When F-substituted rutile GeO2 (P42/mnm) ([F] = 2.2×10²¹ cm⁻³, 3.12% of O sites) (neutral dopants on a regular lattice, r2SCAN cell of the dopant-free crystal, SOC off) is calculated with TASK on r²SCAN geometries (remark: not checked against measurements), the Fermi level above the conduction band edge (undoped host with as many electrons in jellium) is 1.501 eV.

When GaAlAs2 in the P-4m2 structure with 6.25% substitution of Ga by Si (6.8×10²⁰ cm⁻³) (ordered alloy, neutral dopants in a periodic supercell, undoped r2SCAN lattice parameters, without SOC) is calculated with LAK on r²SCAN geometries (remark: not checked against measurements; the sampled k-points may miss some valleys), the Fermi level above the conduction band edge is 0.393 eV.

We ran HSE06 on r²SCAN geometries on bulk InN (P63mc) in which tellurium occupies 6.25% of the nitrogen positions (impurity density 2.0×10²¹ cm⁻³) (neutral dopants on a regular lattice, r2SCAN cell of the dopant-free crystal, SOC off) (remark: not checked against measurements) and found that its Fermi level above the conduction band edge (undoped host with as many electrons in rigid bands) is 2.099 eV and its density of states at the Fermi level (undoped host with as many electrons in rigid bands) is 2.7e+21 per eV per cm³.

We ran r²SCAN on F-43m BP with [Si_B] = 1.3×10²¹ cm⁻³ (3.12% of B sites) (neutral dopants on a regular lattice, r2SCAN cell of the dopant-free crystal, SOC off) (remark: not checked against measurements) and found that its Fermi level above the conduction band edge (undoped host with as many electrons in rigid bands) is 0.304 eV and its density of states at the Fermi level (undoped host with as many electrons in rigid bands) is 6.9e+21 per eV per cm³.

When InGaZnO4 (R3m) with H on 1% of the O sites (4.9×10²⁰ cm⁻³) (crystal with Ga and Zn in separate layers, periodic array of neutral dopants, site beside 1 Ga and 3 Zn, at the undoped r2SCAN lattice, no spin-orbit coupling) is calculated with LAK on r²SCAN geometries (remark: not checked against measurements), the Fermi level above the conduction band edge (undoped host with as many electrons in jellium) is 0.763 eV.

We ran LAK on r²SCAN geometries on BP:Si (F-43m, N_Si = 6.7×10²⁰ cm⁻³, 1.56% of B sites) (neutral dopants on a regular lattice, r2SCAN cell of the dopant-free crystal, SOC off) (remark: not checked against measurements) and found that its Fermi level above the conduction band edge (undoped host with as many electrons in rigid bands) is 0.188 eV and its density of states at the Fermi level (undoped host with as many electrons in rigid bands) is 5.4e+21 per eV per cm³.

When R3m-phase InGaZnO4 doped on the Zn site at Ce/(Ce + Zn) = 11.1 at.% (1.4×10²¹ Ce atoms/cm³) (crystal with separate Ga and Zn layers, neutral dopants in a periodic supercell, undoped r2SCAN lattice parameters, without SOC) is calculated with LAK on r²SCAN geometries (remark: not checked against measurements; the Fermi level is uncertain), the Fermi level above the conduction band edge is 1.259 eV.

We ran LAK on r²SCAN geometries on ZnSe (F-43m) with I on 1.56% of the Se sites (3.4×10²⁰ cm⁻³) (periodic array of neutral dopants, at the undoped r2SCAN lattice, no spin-orbit coupling) (remark: not checked against measurements) and found that its Fermi level above the conduction band edge (undoped host with as many electrons in rigid bands) is 0.802 eV and its density of states at the Fermi level (undoped host with as many electrons in rigid bands) is 9.2e+20 per eV per cm³.

When Zn2SnO4 (P4122) with In on 3.12% of the Zn sites (7.7×10²⁰ cm⁻³) (periodic array of neutral dopants, site beside 6 O, at the undoped r2SCAN lattice, site symmetry 2, no spin-orbit coupling) is calculated with TASK on r²SCAN geometries (remark: not checked against measurements; another form is close in energy, and other methods may prefer it), the Fermi level above the conduction band edge (undoped host with as many electrons in rigid bands) is 0.888 eV and the density of states at the Fermi level (undoped host with as many electrons in rigid bands) is 1.6e+21 per eV per cm³.

We ran LAK on r²SCAN geometries on InN (P63mc) with Si on 1.39% of the In sites (4.5×10²⁰ cm⁻³) (periodic array of neutral dopants, at the undoped r2SCAN lattice, no spin-orbit coupling) (remark: not checked against measurements) and found that its Fermi level above the conduction band edge (undoped host with as many electrons in jellium) is 1.181 eV.

We ran TASK on r²SCAN geometries on antimony-doped cubic SrTiO3 (space group Pm-3m), 3.7% Ti-site substitution, 6.2×10²⁰ cm⁻³ (neutral dopants on a regular lattice, r2SCAN cell of the dopant-free crystal, SOC off) (remark: not checked against measurements; forms that distort the whole host were lower) and found that its Fermi level above the conduction band edge is 0.099 eV.

When ZnSe:Br (F-43m, N_Br = 6.9×10²⁰ cm⁻³, 3.12% of Se sites) (neutral dopants on a regular lattice, r2SCAN cell of the dopant-free crystal, SOC off) is calculated with r²SCAN (remark: not checked against measurements; the sampled k-points may miss some valleys), the Fermi level above the conduction band edge (undoped host with as many electrons in jellium) is 1.167 eV.

We ran r²SCAN on cubic SrTiO3 (Pm-3m) containing 2.1×10²¹ cm⁻³ substitutional Y on Sr sites (12.5% site fraction) (neutral dopants on a regular lattice, r2SCAN cell of the dopant-free crystal, SOC off) (remark: not checked against measurements; forms that distort the whole host were lower) and found that its Fermi level above the conduction band edge (undoped host with as many electrons in rigid bands) is 0.220 eV and its density of states at the Fermi level (undoped host with as many electrons in rigid bands) is 1.6e+22 per eV per cm³.

We ran HSE06 on r²SCAN+rVV10 geometries on HfS2 (P-3m1) with Cl on 2.08% of the S sites (6.2×10²⁰ cm⁻³) (bulk layered crystal, periodic array of neutral dopants, at the undoped r2SCAN+rVV10 lattice, no spin-orbit coupling) (remark: not checked against measurements) and found that its Fermi level above the conduction band edge (undoped host with as many electrons in rigid bands) is 0.112 eV and its density of states at the Fermi level (undoped host with as many electrons in rigid bands) is 9.9e+21 per eV per cm³.

We ran LAK on r²SCAN geometries on CdTe:I (F-43m, N_I = 9.0×10²⁰ cm⁻³, 6.25% of Te sites) (ordered doping with neutral centers, lattice parameters constrained to undoped r2SCAN+rVV10 values, excluding spin-orbit coupling) (remark: not checked against measurements) and found that its Fermi level above the conduction band edge (undoped host with as many electrons in rigid bands) is 1.097 eV and its density of states at the Fermi level (undoped host with as many electrons in rigid bands) is 5e+21 per eV per cm³.

When ZnO:Ge (P6₃mc) with [Ge] = 8.8×10²⁰ cm⁻³ (2.08% of Zn sites) (periodic dopant array, charge state q = 0, cell fixed to the undoped r2SCAN lattice, local symmetry 3m, no SOC) is calculated with LAK on r²SCAN geometries (remark: not checked against measurements), the Fermi level above the conduction band edge (undoped host with as many electrons in rigid bands) is 1.437 eV and the density of states at the Fermi level (undoped host with as many electrons in rigid bands) is 2.6e+21 per eV per cm³.

We ran r²SCAN on α-Ga2O3 (R-3c) with F/(F+O) = 2.08% (1.3×10²¹ cm⁻³) (neutral dopants on a regular lattice, r2SCAN cell of the dopant-free crystal, SOC off) (remark: not checked against measurements) and found that its Fermi level above the conduction band edge (undoped host with as many electrons in rigid bands) is 1.280 eV and its density of states at the Fermi level (undoped host with as many electrons in rigid bands) is 2e+21 per eV per cm³.

We ran HSE06 on r²SCAN geometries on InN (P63mc) with Sn on 6.25% of the In sites (2.0×10²¹ cm⁻³) (periodic array of neutral dopants, at the undoped r2SCAN lattice, no spin-orbit coupling) (remark: not checked against measurements) and found that its Fermi level above the conduction band edge is 2.166 eV.

When 2H-WSe2:Br (P63/mmc, [Br] = 6.7×10²⁰ cm⁻³, 2.08% of Se sites) (bulk layered material, ordered neutral dopants, lattice constants fixed at pristine r2SCAN+rVV10 values, SOC neglected) is calculated with r²SCAN on r²SCAN+rVV10 geometries (remark: not checked against measurements), the Fermi level above the conduction band edge (undoped host with as many electrons in rigid bands) is 0.159 eV and the density of states at the Fermi level (undoped host with as many electrons in rigid bands) is 6.8e+21 per eV per cm³.

We ran LAK on r²SCAN geometries on BP (F-43m) with Ge on 3.12% of the B sites (1.3×10²¹ cm⁻³) (periodic array of neutral dopants, at the undoped r2SCAN lattice, no spin-orbit coupling) (remark: not checked against measurements) and found that its Fermi level above the conduction band edge (undoped host with as many electrons in rigid bands) is 0.296 eV and its density of states at the Fermi level (undoped host with as many electrons in rigid bands) is 6.9e+21 per eV per cm³.

We ran TASK on r²SCAN geometries on ZnTe:Al (F-43m, N_Al = 2.8×10²⁰ cm⁻³, 1.56% of Zn sites) (ordered doping with neutral centers, lattice parameters constrained to undoped r2SCAN+rVV10 values, excluding spin-orbit coupling) (remark: not checked against measurements) and found that its Fermi level above the conduction band edge (undoped host with as many electrons in rigid bands) is 0.389 eV and its density of states at the Fermi level (undoped host with as many electrons in rigid bands) is 2.8e+21 per eV per cm³.

We ran HSE06 on r²SCAN geometries on F-43m GaSb with [Sn_Ga] = 1.1×10²¹ cm⁻³ (6.25% of Ga sites) (ordered doping with neutral centers, lattice parameters constrained to undoped r2SCAN+rVV10 values, excluding spin-orbit coupling) (remark: not checked against measurements; the sampled k-points may miss some valleys) and found that its Fermi level above the conduction band edge (undoped host with as many electrons in jellium) is 0.612 eV.

When wurtzite CdSe (P6₃mc) in which Cl replaces 6.25% of the Se atoms, a dopant density of 1.1×10²¹ cm⁻³ (ordered doping with neutral centers, lattice parameters constrained to undoped r2SCAN+rVV10 values, excluding spin-orbit coupling) is calculated with TASK on r²SCAN geometries (remark: not checked against measurements), the Fermi level above the conduction band edge (undoped host with as many electrons in rigid bands) is 1.351 eV and the density of states at the Fermi level (undoped host with as many electrons in rigid bands) is 2.2e+21 per eV per cm³.

When CdTe:Br (F-43m, N_Br = 9.0×10²⁰ cm⁻³, 6.25% of Te sites) (ordered doping with neutral centers, lattice parameters constrained to undoped r2SCAN+rVV10 values, excluding spin-orbit coupling) is calculated with r²SCAN (remark: not checked against measurements; the sampled k-points may miss some valleys), the Fermi level above the conduction band edge (undoped host with as many electrons in jellium) is 1.143 eV.